First-principles data

Cd3SeS2 (Cmc21) by LDA (remark: doubtful: it includes the strain energy of another functional's geometry) => mixing enthalpy with respect to P63mc CdS and P63mc CdSe 1.625 meV/atom